Calculations on HoAu (Cmcm) with isotropic Eliashberg theory in r2SCAN yield a r2SCAN superconducting transition temperature from isotropic Eliashberg theory of 0.1 K.

Calculations on C7 Mo4 Ti3 (R-3m, No. 166) with isotropic Eliashberg theory in r2SCAN yield a r2SCAN superconducting transition temperature from isotropic Eliashberg theory of 0.0 K.